* Y2Se5 (Cmcm): HSE06 computed E$_{gap}$ 0.00 eV
* monoclinic MnAs$_2$O$_7$ (P2$_1$, no. 4): r2SCAN+U O 2p electron count per atom (filled states) 4.9, normalized first moment of the occupied O 2p projected density of states about the VBM -2.46 eV